Calculated properties

- P-6m2 GaSe(0001) on Pnma YCuS2(100): r2SCAN+rVV10 with HSE06 band edges valence band lineup (film measured from the substrate) 0.550 eV, conduction band lineup (film measured from the substrate) -0.321 eV
- cubic Xe(100)/cubic RuSe2(100): r2SCAN+rVV10 with HSE06 band edges valence band lineup (film measured from the substrate) -3.04 eV, conduction band lineup (film measured from the substrate) 2.71 eV
- cubic BaF2(111)/orthorhombic SrV2O6(100): r2SCAN+rVV10 with HSE06 band edges valence band lineup (film measured from the substrate) 0.798 eV, conduction band lineup (film measured from the substrate) 5.43 eV
- Pm-3m KZnF3(100) on Pm-3m PbTiO3(100): r2SCAN+rVV10 with HSE06 band edges valence band lineup (film measured from the substrate) -2.66 eV, conduction band lineup (film measured from the substrate) 1.01 eV
- cubic ZnTe(111)A/orthorhombic Ag2BaSnSe4(010), lattice match 2: r2SCAN+rVV10 with HSE06 band edges valence band lineup (film measured from the substrate) -0.701 eV, conduction band lineup (film measured from the substrate) 0.461 eV
- hexagonal InGaO3(11-20)/cubic CdS(110): r2SCAN+rVV10 with HSE06 band edges valence band lineup (film measured from the substrate) -1.31 eV, conduction band lineup (film measured from the substrate) -0.124 eV
- TiO2(100) [P42/mnm]/orthorhombic PbCl2(001), lattice match 3: r2SCAN+rVV10 with HSE06 band edges valence band lineup (film measured from the substrate) -0.390 eV, conduction band lineup (film measured from the substrate) -1.27 eV
- tetragonal InGaAs2(001) [zincblende (100)]/orthorhombic LaAsTe(001): r2SCAN+rVV10 with HSE06 band edges valence band lineup (film measured from the substrate) 0.296 eV, conduction band lineup (film measured from the substrate) 0.400 eV